Computed values

an unsupported (011) nanosheet comprising 7 cationic layers of orthorhombic Pca21-Hf0.5Zr0.5O2 (polarization along the c axis, alternating Hf/Zr layers, bare surfaces) was studied in r2SCAN+rVV10 (remark: not checked against measurements; it may have no barrier to the lower form; only metastable; the k-mesh can miss a band edge), where its electron affinity of the P+ face measured from the bulk E_C equals 0.89 eV and its electron affinity (EA) based on the bulk conduction band edge, on the face with negative polarisation charge equals 2.71 eV.
a free-standing (100) slab of monoclinic (P21/c) HfO2 with 6 cation layers (double-sided NH3 adsorption, 2 per side per 27 Å² cell) was studied in HSE06 on r2SCAN+rVV10 geometries (remark: not checked against measurements; the lowest empty level may be a vacuum state; sensitive to the arrangement of H; the k-mesh can miss a band edge), where its electron affinity χ (two-surface average) equals 0.57 eV and its calculated VBM–CBM gap (counting any surface states) equals 4.58 eV.
Within one-shot HSE06 on r2SCAN+rVV10 orbitals and geometries, a free-standing (100) film of 8 cation layers cut from tetragonal (P42/nmc) ZrO2 (indexed on a 3.6 × 3.6 × 5.2 Å cell, with 1 × (3 O replaced by 2 N) on each face per 37 Å² cell) (remark: not checked against measurements; it may have no barrier to the lower form; only metastable; the k-mesh can miss a band edge) is found to have an EA (bulk band edge, mean of both faces) of 1.35 eV.